Σ41 (910)[001] symmetric tilt grain boundary in fcc Cu by r2SCAN (remark: may depend on the cell's size) → r_max of interstitial sites (site centre to nearest nucleus) 2.04 Å
O-site vacancy in amorphous quaternary In–Ga–Zn–O, In:Ga:Zn = 3:1:2, mean over sites by DD-PBE0 (remark: a learned potential made the glass; not checked against measurements) → lowest single-hop barrier, charge +2, vacancy moving 0.62 eV
pair of bare W(110) and, as its reference, amorphous SiO2 with 4.1 OH/nm², initial uptake of trimethylaluminium after the inhibitor acetic acid (100 Pa; a full layer wherever it stays), precursor at 10 Pa by transition-state theory on r2SCAN+rVV10 (no better than guessing on published processes) (remark: this method missed its lab check on sticking probabilities; first steps on ideal surfaces, not a film's selectivity; one patch of a glass that a learned potential made; the limits are for a further step that takes 1 s or no time; the slab has a lower form; this approach missed its lab check on selectivity; uptake on SiO2 may be too low; uptake on W(110) is rough) → lower estimate of log10 of the relative uptake rate, W(110) vs. SiO2, at T = 150 °C -25.0, lower estimate of log10 of the relative uptake rate, W(110) vs. SiO2, at T = 250 °C -20.0, upper limit of log10 of the uptake rate on W(110) over that on SiO2 at 150 °C 3.5, upper limit of log10 of the uptake rate on W(110) over that on SiO2 at 250 °C -14.0
amorphous multicomponent oxide with In, Ga and Zn cations in a mole ratio of 2:1:1, In atom (bonded to 5 O at 2.07 to 2.32 Å) (the lower in coupling of 2 such), defect-free, quenched sample 7 by r2SCAN (remark: such values missed their lab check, which had only other elements; a learned potential made the glass; the sign means little, as η is near 1) → indium-115 quadrupolar coupling C_Q -169 MHz, electric-field-gradient (EFG) asymmetry η 0.93
clean Ru(0001), reaction HfCl4 → HfCl3* + Cl* at a full inhibitor layer of 1-hexyne (bound by BuCCH → C6H9* + ½ H2; 6.3 per nm²), 1.57 nm² cell, gas at 10 Pa by transition-state theory on rev-vdW-DF2//r2SCAN+rVV10 (remark: not checked against measurements; from a constrained structure, not a true saddle; the final products' energy is unknown; the inhibitors move aside, over an unknown barrier; with estimated vibrations) → log10 of net reaction events per site per second at 150 °C, disregarding competing reactions -75.8, log10 of net reaction events per site per second at 250 °C, disregarding competing reactions -61.4, log10 of net reaction events per site per second at 350 °C, disregarding competing reactions -51.6
an O vacancy near the interface of amorphous HfO2 on amorphous InGaZn4O7, 2.9 Å into the amorphous InGaZn4O7 from interface 2, total charge 0, reaction: the O vacancy + H2 → 2 H on its cations by HISS + transition-state theory with a kT/h prefactor (remark: one path at one site in one model; not checked against measurements) → base-10 logarithm of the reverse rate constant (s⁻¹) including zero-point energy at 125 °C -8.4, base-10 logarithm of the reverse rate constant (s⁻¹) including zero-point energy at 400 °C 0.5
the reaction SiCl2SiCl3* → SiCl3* + SiCl2* on Si-terminated NbSi2(10-12) by rev-vdW-DF2 (remark: this method missed its lab check; the saddle has no imaginary mode on a rigid slab) → forward activation barrier from the adsorbed reactant 0.43 eV
clean anatase TiO2(101) surface, ordered monolayer of the amine C10H6F17N (R-NH2 → RNH2*, R = 1H,1H,2H,2H-perfluorodecyl) by r2SCAN+rVV10 on rev-vdW-DF2 geometries (remark: this kind of calculation missed its lab check) → most favourable monolayer density in terms of energy per molecule (of 2.07, 2.58 and 3.45) 2.07 molecules/nm²
amorphous multicomponent oxide with In, Ga and Zn cations in a mole ratio of 1:3:2, O atom (bonded to 1 Ga and 2 Zn at 1.86 to 1.91 Å), defect-free, quenched sample 4 by r2SCAN with semicore states (remark: such values missed their lab check; a learned potential made the glass) → ¹⁷O QCC (C_Q) 4.42 MHz
SiC (#186), glide on (0001) with slip vector 1/3[2-1-10], in the shuffle set by r2SCAN (remark: not checked against measurements) → unstable stacking fault energy γ_usf with in-plane relaxation also allowed 3973 mJ/m², fraction of the full slip at which the generalized stacking fault energy peaks, also relaxed laterally 0.5
atomic O adsorbed on Ge(100)-(2×1), with one H on each dimer atom, coverage 0.78 per nm² by r2SCAN+rVV10 (remark: at best metastable, as a reacted form is lower in r2SCAN+rVV10; a bond of the surface opens) → length of the shortest adsorbate-to-surface O-Ge bond 1.79 Å
Al0.75Sc0.25N:Zn,O (rock salt, Zn cation fraction 4.17%, O anion fraction 4.17%), stress-free, one quasi-random Al34Sc12Zn2N46O2 cell by r2SCAN (remark: not checked against measurements) → lattice constant a 4.187 Å
fluorinated (-111)-oriented slab of monoclinic HfO2 with 18.3 × 10¹⁴ fluorine atoms per cm², ligand transfer F* + HCl → Cl* + HF, which hands Cl to a top Hf atom (originally bonded to 5 F and 3 O), 1.31 nm² cell by r2SCAN+rVV10 (remark: not checked against measurements; the ligand ends on another atom; the starting site has a lower form; the surface is metastable, as it has a lower form) → ΔE (separated reactants → separated products) 0.46 eV
SiH3I adsorbed on Si-terminated NiSi2(111) by rev-vdW-DF2 → Si–H bond length in the adsorbate 1.49 Å, Si–I bond length in the adsorbate 2.47 Å
Si (#227), Si primary knock-on atom (PKA), bonded to 4 Si, 144-atom cell at 0 K, kicked along [0.72 1 0.27], 24° from pointing at a bonded neighbour, on a line that passes 1.0 Å from the Si atom 2.1 Å ahead by r2SCAN molecular dynamics → maximum PKA displacement at a recoil energy of 6.91 eV 1.06 Å, maximum PKA displacement at a recoil energy of 8.29 eV 1.29 Å, maximum PKA displacement at a recoil energy of 9.95 eV 1.73 Å, maximum PKA displacement at a recoil energy of 11.9 eV 2.19 Å, maximum PKA displacement at a recoil energy of 14.3 eV 2.52 Å, maximum PKA displacement at a recoil energy of 17.2 eV 2.73 Å
polar Pca2₁ phase of ZrO2 with 3.12 cat.% Mg and compensating vacancies on 1.56% of O sites, (001) film at -3% biaxial strain, one quasi-random Zr31MgO63 cell, single domain, axis 1 the long one and 3 along the polarization as counted from fluorite by r2SCAN (remark: not checked against measurements; functionals disagree widely) → d33,eff of a clamped film along the film normal -0.11 pm/V